Simulation summary

La2Mo2O7 (I4_1/a)
functional: r2SCAN+U
hole eff. mass (ab plane): 1.5 m0
m*_h,∥c: 3.9 m0